According to GGA-PBEsol, GdZnPb in P63/mmc, hexagonal (remark: doubtful) has a density of states within about 0.2 eV of the Fermi level of 0.842 states/eV per atom and a spin polarisation near the Fermi level of -44.10 %.
According to GGA-PBEsol, LiCaZn2 in F-43m, cubic has a density of states within about 0.2 eV of the Fermi level of 0.591 states/eV per atom and a mean Fermi velocity of 4.434 10⁵ m/s.
At the GGA-PBE level, Co4TiZrSi4 in C2/m, monoclinic shows a density of states within about 0.2 eV of the Fermi level of 0.510 states/eV per atom.
At the GGA-PBE level, orthorhombic NiSi in Pnma, orthorhombic (-1.2% equibiaxial strain in (001)) shows a density of states within about 0.2 eV of the Fermi level of 0.276 states/eV per atom.
At the GGA-PBEsol level, MgAl3 in Cmmm (-3% biaxial strain in the (001) plane) shows a density of states within about 0.2 eV of the Fermi level of 0.373 states/eV per atom and a mean in-plane stress, positive in tension of -4.552 GPa.
At the GGA-PBEsol level, Rh2AuAg in P2/m, monoclinic shows a density of states within about 0.2 eV of the Fermi level of 1.363 states/eV per atom and a mean Fermi velocity of 3.203 10⁵ m/s.
According to GGA-PBE, Ta4PBr in P4mm, tetragonal has a density of states within about 0.2 eV of the Fermi level of 0.640 states/eV per atom.
According to GGA-PBEsol, NiGe in Pm-3m, cubic has a density of states within about 0.2 eV of the Fermi level of 0.486 states/eV per atom, a mean Fermi velocity of 6.632 10⁵ m/s, a shear modulus (Hill average) of 17.52 GPa, a Young's modulus (Hill average) of 50.66 GPa, an elastic constant C11 of 180.0 GPa and an elastic constant C12 of 142.4 GPa.
At the DFT-LDA level, ScHF in F-43m, cubic shows a density of states within about 0.2 eV of the Fermi level of 0.561 states/eV per atom and a mean Fermi velocity of 3.077 10⁵ m/s.
At the r²SCAN level, Mn2CoNi in P2/m, monoclinic ((001)-plane biaxial strain: +2.4%, cell clamped out of plane) shows a density of states within about 0.2 eV of the Fermi level of 1.669 states/eV per atom and a mean Fermi velocity of 2.494 10⁵ m/s.
At the GGA-PBE level, Nb2AlC MAX phase in P63/mmc, hexagonal shows a density of states within about 0.2 eV of the Fermi level of 0.410 states/eV per atom.
According to GGA-PBEsol, Zr3Ta3C4 in P3m1, trigonal (remark: doubtful) has a density of states within about 0.2 eV of the Fermi level of 0.615 states/eV per atom.